crystal, symmetry, case, theory, result
Li₃H₂F, Cmcm, -, DD-r2SCANH, computed band gap 5.5 eV
Zn₂Au₅Rb₂Cs, Amm2, -, "r2SCAN, from the optical spectrum", plasma frequency of the conduction electrons 2.23 eV
TlMn₂AsSe, I4mm, -, r2SCAN+rVV10, D_calc 6.63 g/cc; cohesive energy 3.56 eV/atom
BaAcTl2, Amm2, no spin, r2SCAN, volume 39 Å³ per atom
IrLa₂I, R-3m, -, "phonons alone in PBEsol, at 300 K", electron MFP at 300 K 9.0 nm
Cu₂BaS₂, I4/mmm, -, "r2SCAN+rVV10, with polar phonons by Feynman's polaron", mp* (large electron polaron) 0.322 m0
WAgSbO₆, Ima2, -, r2SCAN, volume 15 Å³ per atom
LiNaF₂, P-4m2, -, "r2SCAN, of the electrons alone, at long wavelengths", double refraction 0.000; index of refraction 1.323
Sc2IrPd, Fm-3m, -, r2SCAN, magnetization M 0.0 μB/atom
Ca3PN, Pm-3m, -, r2SCAN, magnetization M 0.0 μB/atom
ThLa₂O₄Te, P4/mmm, -, HSE06, computed band gap 2.7 eV
SrAcAlO4, C2/m, -, a symmetry test for piezoelectricity, "absolute value of the piezoelectric charge constant d33 along the c axis 0.0 pC/N; maximum thickness-extensional electromechanical coupling k_t² 0.0 %; maximum longitudinal piezoelectric strain coefficient 0.0 pC/N; maximum longitudinal piezoelectric constant e33 0.00 C m⁻²; max. clamped-film piezoelectric constant e31,f 0.00 C m⁻²; maximum longitudinal piezoelectric voltage coefficient 0 mV m/N"